Simulation summary

## Ti [P63/mmc], cleavage along the (11-20) plane, split where the atomic layer spacing is 1.47 Å
r²SCAN results
remark: in r2SCAN the structure is unstable, or nearly so, even before it's strained; r2SCAN probably overstates the clean faces' magnetism
maximum atomic moment m_max at a rigid cleavage opening of 0.8 Å: 0.46 μB
maximum atomic moment m_max at a rigid cleavage opening of 1.05 Å: 0.58 μB
maximum atomic moment m_max at a rigid cleavage opening of 1.4 Å: 0.73 μB
maximum atomic moment m_max at a rigid cleavage opening of 1.9 Å: 0.85 μB
maximum atomic moment m_max at a rigid cleavage opening of 2.6 Å: 0.90 μB
maximum atomic moment m_max at a rigid cleavage opening of 3.6 Å: 0.90 μB

## OsAl [Pm-3m], free-standing wire, 1.21 nm across and running along [110],, 36 atoms per unit cell, composition Al18Os18
RPBE on rescaled r2SCAN geometries results
remark: functionals differ widely on its moments
largest atomic moment, m_max: 0.34 μB
lowest site magnetic moment (largest moment taken as positive): 0.00 μB
signed sum of atomic magnetic moments in the 36-atom cell: 1.52 μB